Computed values

## PbZnO₂ [P4mm, No. 99], ε_[110] = +1.2%, uniaxial
rev-vdW-DF2 results
average volume per atom: 16.4 Å³ per atom

## InBiPBr, nanosheet, biaxially strained in plane by +2%
MACE-MPA-0 (machine-learned potential) results
E_strained − E_unstrained: 3.174 meV/atom
average in-plane stress (tensile positive): 0.681 N/m